Simulation summary

Crystal, Case, Method, Remark, ¹⁷O NMR quadrupolar coupling parameter C_Q [MHz]
InGaZnO4 in the amorphous phase, "O atom (bonded to 1 Ga and 3 Zn; 3.75 Å from the defect) at interstitial H (charge -1; as a hydroxyl; nearest metals Ga at 2.4 Å, Ga at 2.4 Å, Zn at 2.6 Å, Zn at 3.1 Å and Zn at 3.1 Å)", LAK on r2SCAN geometries, "such values missed their lab check; a learned potential made the glass; metals trap two of the electrons, and in HSE06 such forms are almost never as stable as charge +1; includes a lasting rearrangement of the glass", -2.41